DFT results

BaZn₅ [Cmcm], Cd_Zn (site 2 of 3), 1 in 20; optB88-vdW (remark: doubtful: it includes the strain energy of another functional's geometry); substitutional energy: 0.19 eV
BBe₄ [P4/nmm], Zn_Be (11-fold site), 2.5% Zn; r2SCAN; near-Fermi-level density of states (DOS, window half-width ≈ 0.4 eV): 0.083 states/eV per atom
InN₈Sc₅Y₂ [P4/mmm]; r2SCAN+D3(BJ)-ATM; computed maximum gap around the Fermi energy: 0.625 eV; computed HOMO-LUMO gap: 0.625 eV
BrMgSbSe₂, (110) thin film, about 11 Å thick (on the ordered crystal's own axes); HSE06; ionisation energy: 6.22 eV
TaTe2H [R3m]; r2SCAN+D3(BJ); lattice parameter a: 3.589 angstrom; unit-cell parameter c: 21.97 angstrom
AgCu₂GaS₄ [I4̄2m], As_S, 1 in 16; r2SCAN; substitutional energy: 1.18 eV
Ag3CuIn [Pnma], (100) surface, 10.5 Å film; r2SCAN; E_vac − EF: 4.24 eV
Ni₄Rh(110) surface [I4/mmm], 5.4 Å film; HSE06 (remark: doubtful: the run may have ended in a false, metastable or unconverged electronic or spin state); near-Fermi-level density of states (DOS, window half-width ≈ 0.2 eV): 0.231 states/eV per atom; spin polarization P close to the Fermi level: -10.82 %; highest spin moment of any atom: 1.253 μ_B
Mn8CN [Fm-3m]; PBEsol (remark: doubtful); near-Fermi-level density of states (DOS, window half-width ≈ 0.4 eV): 0.927 states/eV per atom; spin polarization P close to the Fermi level: 47.70 %; highest spin moment of any atom: 3.098 μ_B; energy of mixing ΔE_mix (reference states: Mn₄N and Mn₄C, both in space group Pm3̄m): 0.471 meV/atom
Ge₂V [P6₂22]; PET-MAD-S 1.6 (machine-learned potential); average volume per atom: 14.3 Å3/atom
D022 Pd₃V [I4/mmm], Ti_V, 1 in 8; r2SCAN+D3(BJ)-ATM; near-Fermi-level density of states (DOS, window half-width ≈ 0.4 eV): 0.827 states/eV per atom; spin polarization P close to the Fermi level: 32.30 %; highest spin moment of any atom: 1.507 μ_B
Ta6MnFeIr8 [Immm]; r2SCAN; mass density: 18.44 g/cm3; nearest-neighbor distance averaged over all atoms: 2.681 angstrom; lattice parameter a: 7.476 angstrom; unit-cell edge length b: 8.033 angstrom; unit-cell parameter c: 8.201 angstrom; mean bond length at the Mn site for 12-fold coordination: 2.773 angstrom
Cs₂Hg₃I₈ [Cm], neutral V_I (site 2 of 5), 26-atom cell; r2SCAN0; computed HOMO-LUMO gap: 1.955 eV; total magnetization of the cell: 1 μ_B; highest spin moment of any atom: 0.293 μ_B
Ag₂La₃Pt₇ [C2/m], neutral V_Ag, 36-atom cell, from the pure elements; HSE06 (remark: doubtful: it includes the strain energy of another functional's geometry); E_form: -0.30 eV
K2Cd2STe2 [C2/m]; r2SCAN; average volume per atom: 33.6 Å3/atom
ScNi2Ge3 [I4/mmm], (001) surface, 11.9 Å film; HSE06; near-Fermi-level density of states (DOS, window half-width ≈ 0.2 eV): 0.489 states/eV per atom
Fe₄Ni₅Pt₃ [P4/mmm], neutral V_Ni (next to 4 Fe, 4 Ni and 4 Pt), 48-atom cell, from the pure elements; PBEsol; E_form: 1.78 eV
BaFe2Si2 [I4/mmm], (101) surface, 7.6 Å film; HSE06 (remark: doubtful: it includes the strain energy of another functional's geometry); specific surface energy: -0.46 J m⁻²
CoNiSb₂Zr₂ [Fdd2], Fe_Co, 1 in 4; HSE12s; near-Fermi-level density of states (DOS, window half-width ≈ 0.4 eV): 0.307 states/eV per atom
Ba₂CdF₂Se₂ [P4̄m2], neutral V_Ba, 28-atom cell; MS-B86bl (remark: doubtful: the moment doesn't fit the electron count, so bands are partly filled on this k-mesh); computed maximum gap around the Fermi energy: 2.410 eV; computed HOMO-LUMO gap: 0.000 eV
infinite-layer CaCuO₂, S_O, 1 in 16; HSE06; near-Fermi-level density of states (DOS, window half-width ≈ 0.4 eV): 0.138 states/eV per atom
Au₂IrMg₃(110) surface [P4/mmm], 13.4 Å film; LDA; near-Fermi-level density of states (DOS, window half-width ≈ 0.2 eV): 0.401 states/eV per atom
Cu₃Ni(110) surface [P4/mmm], 5.3 Å film; PET-OMat-S (machine-learned potential); specific surface energy: 1.84 J m⁻²
Ag₇Al [P4/mmm]; r2SCAN+rVV10 (remark: doubtful); near-Fermi-level density of states (DOS, window half-width ≈ 0.4 eV): 0.287 states/eV per atom
Bi₄Ca₂MgZn [I4̄m2], neutral V_Ca, 32-atom cell; HSE06 (remark: doubtful); near-Fermi-level density of states (DOS, window half-width ≈ 0.4 eV): 0.220 states/eV per atom
CdGe₂La₈Mg₅ [I4/mmm]; PET-OMAD-S (machine-learned potential); formation energy from the elements: -0.38 eV per atom
BaMnPF [P4/nmm], neutral P interstitial, 32-atom cell, from the pure elements; SOGGA11 (remark: doubtful: it includes the strain energy of another functional's geometry); E_form: 2.78 eV
Ca₂Mg₃Zn(101̄0) surface [P6₃/mmc], 10.6 Å film; LDA; E_vac − EF: 3.09 eV
AuBa₂Se [Cmcm]; HSE06; near-Fermi-level density of states (DOS, window half-width ≈ 0.4 eV): 0.521 states/eV per atom
Co₃Ni₃W₂(101̄0) surface [R32], 9.7 Å film; MACE-MPA-0 (machine-learned potential); specific surface energy: 2.71 J m⁻²
CdHg₂Te₄Zn [P1]; r2SCAN; lattice parameter a: 4.556 angstrom; unit-cell edge length b: 7.901 angstrom; unit-cell parameter c: 7.908 angstrom
C₃GeSi₄(010) surface [Pmn2₁], 11.5 Å film; r2SCAN+D3(BJ); specific surface energy: 1.53 J m⁻²